Computed values

Compound; Space group; Theory; Modulus of elasticity in shear [GPa]; Young modulus [GPa]
MnS; P63/mmc; DFT (r2SCAN); 41; 105
BaO13Ti6; No. 2; DFT (r2SCAN); 70; 180